Computed values

TiMoC (R3m), neutral C vacancy (site 2 of 2), 24-atom cell by HSE06 hybrid DFT => density of states within about 0.4 eV of the Fermi level 0.493 states/eV per atom
PdNiSi2 (P21/m, monoclinic) by DFT-LDA => density of states within about 0.4 eV of the Fermi level 0.297 states/eV per atom
MoTaS2Se2 (P-6m2) by SCAN => density of states within about 0.4 eV of the Fermi level 0.434 states/eV per atom
BaYZn2Ge2 (P63/mmc), neutral H interstitial, 36-atom cell by r²SCAN+SOC => density of states within about 0.4 eV of the Fermi level 0.426 states/eV per atom
PtSi2 (Fm-3m, cubic), Zn_{Pt}, 1/16 substitution by HSE06 hybrid DFT => density of states within about 0.4 eV of the Fermi level 0.284 states/eV per atom
Hf2Zr2NbS10 (P-3m1), neutral Zr vacancy, 45-atom cell by r²SCAN+D3(BJ) (remark: doubtful: the cells may differ in a second way, such as a distortion that only some of them made, so their differences needn't come from the stated change) => density of states within about 0.4 eV of the Fermi level 0.114 states/eV per atom
CaRuPtSi2 (I-4m2, tetragonal), neutral Ru_{Pt}, 25 atoms/cell by HSE06 hybrid DFT => density of states within about 0.4 eV of the Fermi level 0.288 states/eV per atom
In4Al2B2Sb7As (Imm2, orthorhombic) by r2SCAN meta-GGA => density of states within about 0.4 eV of the Fermi level 0.110 states/eV per atom, energy of mixing from In2AlBAs4 and In2AlBSb4 in the Amm2 structure 47.61 meV/atom
NbWTi2C4 (R-3m, rhombohedral) by mTASK => density of states within about 0.4 eV of the Fermi level 0.303 states/eV per atom
MoIr7 (Fm-3m, cubic), Pd_{Ir} (next to 12 Ir), 1/28 substitution by DFT (PBEsol) => density of states within about 0.4 eV of the Fermi level 0.791 states/eV per atom
PdAu12Ag3 (P4/mmm), neutral Ag-on-Au antisite (site 4 of 5), 32-atom cell by SCAN => density of states within about 0.4 eV of the Fermi level 0.302 states/eV per atom
ScS (P63/mmc, hexagonal), (11-20)-oriented surface, 9.0 Å thick film by DFT-LDA => density of states within about 0.4 eV of the Fermi level 0.657 states/eV per atom
RhPdZnAl (P4mm) by r²SCAN+SOC => density of states within about 0.4 eV of the Fermi level 0.296 states/eV per atom
MgZrPtPd (F-43m), neutral Pd-on-Zr antisite, 32-atom cell by HISS => density of states within about 0.4 eV of the Fermi level 0.445 states/eV per atom
W2Ti3V3Si8 (Pmm2) by r2SCAN meta-GGA => density of states within about 0.4 eV of the Fermi level 0.533 states/eV per atom
Ti2VAu (P42/mmc, tetragonal) by r2SCAN meta-GGA => density of states within about 0.4 eV of the Fermi level 0.956 states/eV per atom
Ag12Zn3Ga (P4/mmm, tetragonal) by r²SCAN-L => density of states within about 0.4 eV of the Fermi level 0.287 states/eV per atom
eta-Mn3N2 (I4/mmm), Pt substituting for Mn (5-fold site), 1 in 24 by DFT (PBEsol) => density of states within about 0.4 eV of the Fermi level 0.684 states/eV per atom, spin polarisation near the Fermi level -13.79 %, net spin moment of the cell 1.656 μB, largest spin moment on one atom 2.591 μB
Ti6PdBi (Pm-3, cubic) by HISS => density of states within about 0.4 eV of the Fermi level 0.713 states/eV per atom
Sc3BiN (R-3m, rhombohedral) by optB88-vdW => density of states within about 0.4 eV of the Fermi level 0.969 states/eV per atom
Mg2CoZn3 (R-3m, rhombohedral), neutral Vac_{Co}, 24 atoms/cell by PBEsol+SOC => density of states within about 0.4 eV of the Fermi level 0.494 states/eV per atom, net spin moment of the cell 1.005 μB, largest spin moment on one atom 0.311 μB, largest orbital moment on one atom, in size 0.030 μB
LaAu10Ag2 (P-1), neutral La interstitial, 26-atom cell by vdW-DF2 => density of states within about 0.4 eV of the Fermi level 0.358 states/eV per atom
Si6CGe5 (Pm, monoclinic), Sn_{Ge} (site 2 of 5), 1/20 substitution by HSE06 hybrid DFT => density of states within about 0.4 eV of the Fermi level 0.038 states/eV per atom
Cu3SbSe4 (P-43m, cubic), neutral Vac_{Cu}, 32 atoms/cell by r2SCAN meta-GGA => density of states within about 0.4 eV of the Fermi level 0.472 states/eV per atom